Simulation summary

RhPdCuZn in F-43m, #216 by r2SCAN => real part of the dielectric constant at a wavelength of 633 nm -4.6, absorptive part ε_2 of the complex permittivity for 633 nm light 20
LaVB₄ in P6/mmm, #191 by r2SCAN => real part of the dielectric constant at a wavelength of 633 nm -1.3, absorptive part ε_2 of the complex permittivity for 633 nm light 36
Mg₄Pt₅Cu in P4/mmm, #123 by r2SCAN => real part of the dielectric constant at a wavelength of 633 nm -7.5, absorptive part ε_2 of the complex permittivity for 633 nm light 19
VWC in P3m1 by r2SCAN => real part of the dielectric constant at a wavelength of 633 nm 0.98, absorptive part ε_2 of the complex permittivity for 633 nm light 23
Ag2Zn4Al3 in P3m1 by r2SCAN => real part of the dielectric constant at a wavelength of 633 nm -41, absorptive part ε_2 of the complex permittivity for 633 nm light 20
CaAuZnGe₂ in I-4m2, #119 by r2SCAN => real part of the dielectric constant at a wavelength of 633 nm 0.76, absorptive part ε_2 of the complex permittivity for 633 nm light 16
Ba₂MgAu₆Al in R-3m, #166 by r2SCAN => real part of the dielectric constant at a wavelength of 633 nm -5.8, absorptive part ε_2 of the complex permittivity for 633 nm light 15
Sc6As3P2Te in C2/m by r2SCAN => real part of the dielectric constant at a wavelength of 633 nm 10, absorptive part ε_2 of the complex permittivity for 633 nm light 11